With GGA-PBEsol, we obtain for Pt substituting for Au (site 2 of 3) in Au3Cu (space group C2/m) (1 in 24) an electronic density of states near the Fermi level (within about 0.4 eV) of 0.300 states/eV per atom.
With PET-MAD-S 1.6 (machine-learned potential), we obtain for rhombohedral In₅P₄As (space group R-3m) a volume of 21.2 Å3/atom.
Calculations on neutral antisite Sc on the Pt sublattice (ScPt) (4-fold site) in tetragonal Pt₃ScLa₂Si₄ (space group P-4m2) (30-atom simulation cell) with HSE12 yield an electronic density of states near the Fermi level (within about 0.4 eV) of 0.245 states/eV per atom.
With GGA-PBEsol, we obtain for orthorhombic Co₈NbTa₃ (space group Imm2) an E_f of -0.24 eV atom⁻¹.
With r²SCAN, we obtain for the orthorhombic Zn₄CdS₂Se₃ (100) surface (space group Imm2) (thickness t = 7.9 Å) an electron affinity of 3.71 eV.
With r²SCAN, we obtain for the rhombohedral Ni₂Co₂Fe₃ (11-20) surface (space group R3m) (thickness t = 3.7 Å) a net spin moment of 2.07 Bohr magnetons per atom.
With BEEF-vdW, we obtain for monoclinic In₄NAs₂Sb (space group Cm) an electronic density of states near the Fermi level (within about 0.4 eV) of 0.140 states/eV per atom.
With HSE06+D3, we obtain for a two-dimensional (2D) nanosheet of rhombohedral SnCu₂Br₆ (space group R-3) (2 ML) an energy of cleavage of 0.18 J/m².
With r²SCAN, we obtain for the tetragonal AlNiPt₂Co₂ (110) surface (space group P4mm) (thickness t = 7.6 Å) a vacuum work function of 4.90 eV.
Calculations on tetragonal LuLiF₄ (space group I4₁/a) with GGA-PBEsol yield an E_f of -3.72 eV atom⁻¹.
With r²SCAN, we obtain for S substituting for Se (next to 2 Al) in LaAlSe3 (space group C2/m) (1 in 18) a calculated maximum bandgap in the neighbourhood of the Fermi energy of 1.568 eV and a calculated HOMO-LUMO gap of 1.568 eV.
With r²SCAN, we obtain for YNiAlGa (space group Cmc21) an electronic density of states near the Fermi level (within about 0.4 eV) of 0.397 states/eV per atom, a G_VRH of 59.58 GPa, a VRH-averaged elastic modulus E of 148.7 GPa, an excess enthalpy over a mechanical mixture of Cmcm YNiGa₂ and Cmcm YNiAl₂ of -0.600 meV atom⁻¹, a νH of 0.247 and a longitudinal sound velocity vl (polycrystalline) of 5.523 km s⁻¹.
With r²SCAN, we obtain for tetragonal Ru₃VGe₂ (space group P4/mmm) a volume of 13.5 Å3/atom.
Calculations on the (110) surface of Ba2Ti3Se8 (space group C2/m) (19.8 Å film) with r²SCAN yield an ionisation energy of 4.69 eV.
Calculations on monoclinic SnAuAs (space group C2) with MACE-MPA-0 (machine-learned potential) (remark: without LO-TO splitting) yield a highest optical phonon frequency at Γ of 204 1/cm.
Calculations on the hexagonal Al₃PdNb₂ (10-10) surface (space group P6₃/mmc) (thickness t = 9.0 Å) with mTASK yield a vacuum work function of 3.64 eV.